We ran PBEsol on HSE06 geometries on Na on Ga's site in zinc-blende GaAs (F-43m) (charge -1, spin 1/2, about C3v symmetry, nucleus: As with 3 Ga at 2.44 Å and 1 Na at 2.68 Å, with the most spin) (remark: the isotropic part lacks core polarization; in a test radical the isotropic part was over 25% off the all-electron value) and found that its isotropic hyperfine coupling to arsenic-75 is 41.6 MHz and its axial hyperfine interaction parameter b for ⁷⁵As (where A∥ = a + 2b) is 131 MHz.